First-principles data

Crystal, Case, Method, Remark, Result
Ru in place of one Si atom in the top plane of the Si-terminated hexagonal MoSi2(10-11) surface, -, BEEF-vdW on rescaled rev-vdW-DF2 geometries, "the same calculation in rev-vdW-DF2 missed its lab check on pure metals; metastable, as a structure with a displaced host atom lies lower", "formation energy of substitutional Ru on the Si site (referenced to the elemental solids) 1.53 eV; solute segregation energy (zero at the corresponding site 4.5 Å deep, negative where this site is more stable) -0.58 eV"
aqueous cleavage of the Si-O bond of Si(C2H5)(OH)2-OSiH3 (a cluster model of a low-k film or a silane's monolayer) by H3PO4, "associative pathway, 3 additional explicit waters, etchant concentration 1 mol/L", ωB97M-V/SMD//B3LYP-D4, this method missed its lab check, "Gibbs free energy barrier at 25 °C (largest rise from the reactants or any preceding minimum) 83.0 kJ mol⁻¹; log₁₀(k_TST/s⁻¹) per bond (25 °C, [etchant] = 1 M) -1.8; base-10 logarithm of the second-order rate constant per bond in L/(mol·s) from the Eyring equation at 25 °C and infinite dilution -1.8"
restructured a-Si3N4 with NH2 and NH groups after substituting Cl for 1.7 NH2 groups per nm², "reaction NH2(surface) + HCl(g) → Cl(surface) + NH3(g), surface area of 1.16 nm² per cell", r2SCAN+rVV10, not checked against measurements; its edge-sharing tetrahedra may be unusually reactive; one patch of a glass that a learned potential made, mean differential reaction energy over the range from zero to this coverage -0.50 eV; ΔE_r averaged over the coverage interval starting at 0.9 nm⁻² and ending at this coverage -0.43 eV
amorphous In-Ga-Zn-O (In:Ga:Zn = 1:1:4), "Zn atom (bonded to 4 O; 1.92 Å from the defect) at an O vacancy (charge +2; the missing O was bonded to 1 In and 3 Zn; nearest metals Zn at 1.9 Å, Zn at 2.1 Å, In at 2.2 Å, Zn at 2.5 Å and Zn at 3.6 Å)", HSE06 on r2SCAN geometries, such values missed their lab check; a learned potential made the glass, QCC C_Q for Zn-67 24.9 MHz
isolated system of one neutral bromine atom and one neutral cesium atom, "lowest electronic state found, unrestricted calculation", scalar-relativistic r2SCAN, -, total spin squared ⟨S²⟩ at an interatomic distance of 0.3 Å 2.01; total spin squared ⟨S²⟩ at an interatomic distance of 0.35 Å 2.01; total spin squared ⟨S²⟩ at an interatomic distance of 0.4 Å 0.00; total spin squared ⟨S²⟩ at an interatomic distance of 0.45 Å 0.00; total spin squared ⟨S²⟩ at an interatomic distance of 0.5 Å 2.00; total spin squared ⟨S²⟩ at an interatomic distance of 0.6 Å 6.45
amorphous In-Ga-Zn-O (In:Ga:Zn = 1:2:1), "O vacancy (charge +1; the missing O was bonded to 1 In and 2 Ga; nearest metals Ga at 1.8 Å, Ga at 2.3 Å, In at 3.3 Å, In at 3.3 Å and Ga at 3.5 Å)", HSE06, not checked against measurements; a learned potential made the glass, energy above the average of the two neighbouring charge states (positive values indicate a form that is never stable) 0.21 eV
amorphous InGaZnO4 (cooled at 3 K/ps), "O atom (bonded to 2 Ga and 2 Zn; 3.07 Å from the defect) at interstitial H (charge -1; as a hydroxyl; nearest metals Zn at 2.5 Å, Zn at 2.6 Å, Ga at 2.7 Å, Zn at 2.8 Å and Ga at 3.2 Å)", r²SCAN, "not checked against measurements; a learned potential made the glass; metals trap two of the electrons, and in HSE06 such forms are almost never as stable as charge +1; includes a lasting rearrangement of the glass; without the cell's charged background, about 0.2 eV higher per unit of positive charge; with the core hole its sign may differ", "initial-state O 1s core-level binding energy shift relative to the O average in the defect-free film 0.01 eV; ΔE_B(O 1s, initial state) with respect to the same site in the defect-free cell -0.03 eV"
reaction RhCp(CO)2* + H* → Rh(CO)2* + CpH* on Si-terminated MnP-type RhSi(011) (axes b < a < c), -, RPBE//rev-vdW-DF2, "the path may rise further; a lower path, on which other bonds change too, may exist; only an estimate, as no saddle converged", energy barrier measured from the isolated adsorbed reactants 1.33 eV